First-principles data

We ran r2SCAN on defect complex of N_O and H near the interface of amorphous Al₂O₃ on amorphous In₃GaZn₂O₈ (distance from interface 1 into the amorphous In₃GaZn₂O₈: 6.9 Å) (remark: one site in one model; a metastable level in HSE06; the glass itself may hold the carrier; its depth differs with its charge; the same calculation in HSE06 missed its lab check) and found that its Et − Ev (+2/+1), a-In₃GaZn₂O₈ is 0.42 eV.
We ran HISS on defect complex of C_O and H near the interface of amorphous HfO₂ on amorphous In₃GaZn₂O₈ (distance from interface 1 into the amorphous In₃GaZn₂O₈: 0.5 Å) (remark: one site in one model; the glass itself may hold the carrier; the passivant doesn't stay bonded at the defect; includes a wider rearrangement of the stack; the same calculation in HSE06 missed its lab check) and found that its Et − Ev (+3/-1), a-In₃GaZn₂O₈ is 2.98 eV.